First-principles data

HSE06 run on CsK2HSe2O8 in Cm (remark: doubtful: the cell and its end members may not have kept one structure) finished: alloy formation enthalpy from the C2/m parent compounds Cs3HSe2O8 and K3HSe2O8 = 6.239 meV/atom